Computed values

According to r2SCAN+rVV10 on rev-vdW-DF2 geometries, an ordered monolayer of the carboxylic acid C9H18O2 (R-COOH → RCOO* + H*, R = octyl, H* on a surface anion) on bare tetragonal SrTiO3(001), TiO2-ended (3.3 molecules per nm², 1 per cell) (remark: not checked against measurements) has an energy change per molecule on reaction of the gas with the uncoated surface (negative if energy is released) of -2.99 eV. According to r2SCAN+rVV10, a wurtzite AlN(0001) film sandwiched between two Al(111) electrodes under short-circuit boundary conditions (monodomain ferroelectric 12 cation layers thick, fcc Al constrained to its in-plane lattice, abrupt interfaces) (remark: not checked against measurements; an electrode reconstructed) has a P_z(film center)/P_z(bulk) of 100 %. According to r²SCAN, the Sr(Hf)–Si(Hf) pair in polar orthorhombic hafnium dioxide (Pca2₁) (charge -2, C1 symmetry, local vibrational mode: the 3rd highest of 3, mainly a stretch of O-Si) (remark: its lab check passed, but had no case like this; may lie within the host's longitudinal optical band) has a ²⁸Si→³⁰Si isotope shift of the harmonic frequency for the defect's Si atom of -6.1 cm⁻¹. At the HSE level, the Se(F) defect in rutile magnesium difluoride shows a minimum Se–F interatomic distance in charge state +2 of 1.96 Å, a displacement of Se from the lattice site in charge state +2 of 1.46 Å, a minimum Se–F interatomic distance in charge state +1 of 2.43 Å, a displacement of Se from the lattice site in charge state +1 of 0.68 Å, a minimum Se–Mg interatomic distance in charge state 0 of 2.35 Å and a displacement of Se from the lattice site in charge state 0 of 0.13 Å. According to LAK with a full core hole on r2SCAN geometries, an O atom (neighbours Ga at 1.87 Å (which has 5 O), In at 2.09 Å (5 O), In at 2.12 Å (5 O); 2.28 Å from the defect) at an O vacancy (charge +2; the missing O was bonded to 2 In and 2 Ga; nearest metals Ga at 2.0 Å, Ga at 2.1 Å, In at 2.4 Å, In at 2.5 Å and Ga at 3.2 Å) in indium gallium oxide (amorphous, 1 In per 1 Ga) (remark: such values missed their lab check; a learned potential made the glass) has an O K-edge XANES onset shift (same atom, with defect minus without) of 0.39 eV and an O K-edge absorption centroid shift relative to the same atom without the defect of -0.12 eV. At the RPBE on r2SCAN geometries level, vacancy-mediated Re diffusion in osmium (P6₃/mmc) (occupying the Os lattice site, associated with a missing Os atom) (remark: the same calculation in r2SCAN missed its lab check on differences between solutes) shows an activation energy of diffusion with equilibrium vacancies of 6.11 eV and an activation energy for diffusion with a frozen-in vacancy concentration of 3.03 eV. According to optB86b-vdW on r2SCAN geometries, Ge in solid solution in dinickel silicide (Pnma) (chemical potentials bounded by the elemental phases or spontaneous vacancy formation, competing compounds not considered) (remark: not checked against measurements) has an equilibrium activation energy for diffusion by the interstitial mechanism, relative to its most stable site (Ni-rich limit) of 5.89 eV and an equilibrium activation energy for diffusion by the interstitial mechanism, relative to its most stable site (Si-rich limit) of 4.28 eV. At the RPBE on r2SCAN geometries level, Au migration by the vacancy mechanism in ScAl (Pm-3m) (on Sc's site, paired with a vacancy of Sc) (remark: not checked against measurements; the whole cell distorts, so it may depend on the cell's size; an upper bound; activation energies built on it missed their lab check) shows a migration barrier in all three dimensions of 1.09 eV and a maximum saddle-point energy of the dopant-moving jumps, with the lowest dopant–vacancy pair as zero of 0.71 eV. At the HSE level, the Zn(Si)–Sb(Si) pair in elemental silicon (spin state with total moment 1 μB for defect charge 0 and 0 μB for defect charge -1) (remark: the carrier changes its orbital on the way; such barriers missed their lab check, and real ones can be far lower) shows a Marcus barrier height for electron trapping at the defect with charge 0 of 1.11 eV and a hole capture barrier from Marcus theory (initial charge state -1) of 0.08 eV. At the HSE06 ΔSCF on r2SCAN+rVV10 geometries level, a surface O atom (bonded to 2 La, and to Ti of the adsorbate; level with the adsorbate-free surface's top heavy atom; one of 2 alike) beside the adsorbed product of the step O-H* + O-Ti(NMe2)3* → (O)2Ti(NMe2)2* + HNMe2 (earlier: Ti(NMe2)4 binds at O-H and loses NMe2 as HNMe2) on hydroxylated (0001) surface of hexagonal La₂O₃ with 10.0 OH groups per nm² (θ = 0.83 nm⁻²) (remark: its lab check passed, but had no case like this; one of several forms of this termination; the surface is metastable, as it has a lower form; the product may have lower forms; a little less sure, as it converged slowly) shows an O 1s core ionization energy (relative to the vacuum level of the surface with no adsorbate, calibrated using one experimental peak) of 533.11 eV. According to r²SCAN, Ni interstitial in amorphous SiBCN with an H content of 8% (charge 0 e, most stable site in each amorphous cell, cell-averaged) (remark: the glass is a bond-switching model; the guest binds to a flaw of the glass in some cells) has a Ni Bader charge of 0.22 e and a total spin magnetic moment of 0.0 μ_B. According to rev-vdW-DF2//r2SCAN+rVV10, the reaction Zr* + 4 F* + 4 Htfac(g) → Zr vacancy + Zr(tfac)4(g) + 4 HF(g) (tfac = trifluoroacetylacetonate) at a top Zr atom (originally bonded to 6 F) on ZrF₄ (β polymorph), (100) surface (simulation cell with a 1.54 nm² cross-section parallel to the surface) (remark: r2SCAN+rVV10 missed its lab check on which materials etch) has an overall energy of reaction per atom etched of 2.69 eV. At the DD-RSH-CAM level, the Moᵢ defect in Al₂SbAs (P-4m2) (chemically ordered alloy) (remark: a lower state may be missing; this method missed its lab check on levels) shows a PL band width W(300 K) for hole capture by the 0 state of 0.21 eV. According to LDA on rescaled PBEsol geometries, the step running along the [1-10] direction on the (110) facet of metallic rhodium (Fm-3m) (obtained from the unreconstructed stepped (7 7 -1) surface with single-layer steps and 13.2 Å terraces) (remark: rough, as it depends on the slab's thickness; such dipoles came out smaller than the few measured ones) has a step dipole moment per repeat unit (positive when it reduces the work function) of -0.061 D. According to rev-vdW-DF2, the transition state for diffusion of H into the Ru(10-10) surface (the most weakly bound atom of an adsorbed layer of 14.4 H atoms/nm² (10 per cell), with the others left on the surface, between its most stable site up to 2.15 Å deep and that 2.15 to 4.3 Å deep) has a vibrational wavenumber of H in the frozen host (lower of two modes normal to the path) of 1790 cm⁻¹ and a wavenumber ν̃ of the higher of two localised H modes across the path in a static lattice of 1838 cm⁻¹. According to PBEsol on HSE06 geometries, the S(N)–Hf(Al) pair in aluminium nitride (charge +1, spin 1/2, about Cs symmetry, nucleus: Al with 4 N at 1.86 to 1.90 Å, 3.23 Å from the atom with the most spin, mean of 2 alike) (remark: the isotropic part lacks core polarization) has an a_iso(²⁷Al) of 5.49 MHz and an axial part b of the aluminum-27 hyperfine interaction (A∥ = A_iso + 2b) of 0.85 MHz.